{"formula": "amorphous In-Zn-O with In:Zn = 1:5", "case": "Zn atom (bonded to 4 O; 1.98 Å from the defect) at an O vacancy with one H 4.0 Å away (charge -1; as H on metal; the missing O was bonded to 4 Zn; the metals nearest to the vacant site are In at 1.9 Å, Zn at 2.0 Å, Zn at 2.0 Å, Zn at 2.0 Å and In at 3.2 Å)", "xc": "LAK on r²SCAN geometries", "remark": "such values missed their lab check; a learned potential made the glass; it may ionize in a larger cell; metals trap two of the electrons, and in HSE06 such forms are almost never as stable as charge +1", "⁶⁷Zn quadrupole coupling constant (C_Q) [MHz]": -16.0}
{"formula": "amorphous Ga-Zn oxide (Ga:Zn = 1:5)", "case": "Zn atom (bonded to 4 O at 1.93 to 2.03 Å), defect-free, quenched sample 7", "xc": "r²SCAN with semicore states", "remark": "such values missed their lab check; a learned potential made the glass", "⁶⁷Zn quadrupole coupling constant (C_Q) [MHz]": 15.8}
{"formula": "amorphous In-Zn-O with In:Zn = 1:2", "case": "Zn atom (neighbours O at 1.94, 1.94 and 1.98 Å; H at 1.81 Å; nearest metal Zn at 2.73 Å; 1.81 Å from the defect) at an O vacancy holding one H (charge +1; as H on metal; the missing O was bonded to 4 Zn; nearest metals Zn at 1.9 Å, Zn at 1.9 Å, Zn at 2.0 Å, Zn at 2.5 Å and Zn at 3.5 Å)", "xc": "LAK on r²SCAN geometries", "remark": "such values missed their lab check; a learned potential made the glass; the sign means little, as η is near 1", "⁶⁷Zn quadrupole coupling constant (C_Q) [MHz]": 15.3, "EFG asymmetry parameter η": 0.90}
{"formula": "amorphous Ga-Zn-O with Ga:Zn = 1:2", "case": "Zn atom (bonded to 4 O; 2.87 Å from the defect) at interstitial H (charge +1; as a hydroxyl; nearest metals Ga at 2.2 Å, Ga at 2.4 Å, Zn at 2.5 Å, Zn at 2.7 Å and Zn at 2.9 Å)", "xc": "LAK on r²SCAN geometries", "remark": "such values missed their lab check; a learned potential made the glass", "⁶⁷Zn quadrupole coupling constant (C_Q) [MHz]": -24.5}